First-principles data

According to r2SCAN molecular dynamics, the recoil ejection of Mo from the surface of Mo(110), with half a layer of O in threefold hollows (2×1) (kick along the outward normal to the Mo atom, which has 10 Mo-Mo and 1 Mo-O bonds to the surface and lies 1.20 Å below the highest atom, 1.12 nm² cell at 0 K, one trajectory after a recoil of 9.246 eV) has a restoring force on Mo at 122.28 fs of 1.76 eV/Å, a restoring force on Mo at 161.28 fs of 0.67 eV/Å, a restoring force on Mo at 206.28 fs of 0.27 eV/Å and a restoring force on Mo at 260.28 fs of 0.16 eV/Å.